First-principles data

rev-vdW-DF2 predicts that Nb3Se2Te4 in P3m1 (at 2 GPa) has a N(E) within ~0.2 eV of EF of 1.009 states/eV per atom. DFT (r2SCAN) gives PbZnAg2S4 in I-4 (ε_biax = -1.5% in the (001) plane, all other strains zero) (remark: doubtful: the gap is so narrow that the bands may be crossed or inverted) a computed Eg of 0.06 eV. PET-OMat-S (machine-learned potential) predicts that InHf4GeN2 in P-6m2 (remark: without LO-TO splitting) has a top zone-centre optical mode of 513 cm^-1. N12 gives W2GaAlSc2O12 in P-3 an E_f of -2.46 eV/atom. DFT (r2SCAN) predicts that Zn4CaSe4Te in Imm2 has a mean atomic volume of 26.1 Å^3/atom. PET-OMat-S (machine-learned potential) predicts that SnCdMgS3 in P3m1 has a lowest zone-center optical phonon frequency (negative if imaginary) of 59.40 cm^-1. LDA (VWN) predicts that NiCoPdPt in Imma has a N(E) within ~0.4 eV of EF of 1.473 states/eV per atom, a DOS spin polarization near EF of -60.09 % and a largest local spin magnetic moment μ_spin of 1.952 Bohr magnetons. DFT (LDA) predicts that CaMgC4 in Cmmm has a computed Eg of 1.76 eV. rev-vdW-DF2 gives GeS in P3m1 (+2% biaxial strain in the (0001) plane, other dimensions held) a strain energy per atom of 5.291 meV/atom and a mean in-plane stress σ∥ (positive = tensile) of 1.735 GPa. DFT-PBEsol gives GaPtLa in P63/mmc (remark: without LO-TO splitting) a top zone-centre optical mode of 196 cm^-1. hybrid DFT (HSE06) predicts that Mg2Ag2Sr3P4 in P-3m1 (ε_biax = -1% in the (10-10) plane) has a computed Eg of 0.77 eV. DFT-PBEsol predicts that Al3AgY3Si2 in P-62m has a mean atomic volume of 19.4 Å^3/atom. optB88-vdW+U predicts that CoFeBaP2 in I-4m2 has a mean atomic volume of 17.8 Å^3/atom. HSE06+D3(BJ) predicts that NbTaO2Br4I2 in Cm (+1.6% uniaxial deformation along [001]) has a computed Eg of 1.74 eV. WC gives ZnY2Sb4 in P-4m2 an E_f of -0.72 eV/atom. DFT (r2SCAN) gives LiSb3O4Cl2 in Amm2 a unit cell dimension a of 5.294 Å, a lattice parameter b of 5.305 Å, a cell parameter along the c axis of 11.78 Å, a ρ of 5.092 g/cm³ and an avg. NN distance rNN of 2.325 Å. PET-MAD-S 1.6+D3(BJ) (machine-learned potential) gives Bi2STeBr2 in P3m1 a mean atomic volume of 32.3 Å^3/atom. DFT-PBEsol predicts that Hg3ZnSeTe3 in R3m (remark: without LO-TO splitting) has a top zone-centre optical mode of 191 cm^-1. DFT (r2SCAN) gives PdIr2Zr in P4/mmm a ρ of 15.49 g/cm³, an avg. NN distance rNN of 2.795 Å, a unit cell dimension a of 3.994 Å, a cell parameter along the c axis of 3.911 Å and an average nearest-neighbor distance at the 12-coordinate Pd site of 2.805 Å. DFT (r2SCAN) gives Zn2SiTe4 in I-42m an average ε∞ of 8.063 and a directionally averaged long-wavelength refractive index of 2.840. PET-OMAD-S (machine-learned potential) gives TiGe in P63/mmc (remark: without LO-TO splitting) a top zone-centre optical mode of 310 cm^-1. DFT (r2SCAN) predicts that ordered Sc0.25Al0.75N in P3m1 (remark: without LO-TO splitting) has a top zone-centre optical mode of 825 cm^-1. hybrid DFT (HSE06) gives Si3C in P63mc a computed Eg of 0.00 eV. WC gives BaCdPb in P63/mmc (remark: doubtful: it relaxed to a cell whose proportions differ from the given one's by over 8%) an E_f of -0.50 eV/atom.